Calculated properties

AlCZr2 MAX phase in P63/mmc by DFT (PBEsol) -> density of states within about 0.4 eV of the Fermi energy 0.402 states/eV per atom
LaYAl6 intermetallic in P-6m2, neutral La vacancy (V(La)), 48-atom cell by DFT (PBEsol) -> density of states within about 0.4 eV of the Fermi energy 0.399 states/eV per atom
MgRuSn4 intermetallic in I4/mcm, substitutional Pt on the Ru site (Pt(Ru)), 1 in 4 by r2SCAN meta-GGA (remark: doubtful) -> density of states within about 0.4 eV of the Fermi energy 0.332 states/eV per atom
NiPtCd2Al8 intermetallic in P2/m, neutral Cd vacancy (V(Cd)) (site 2 of 2), 24-atom cell by DFT-LDA -> density of states within about 0.4 eV of the Fermi energy 0.370 states/eV per atom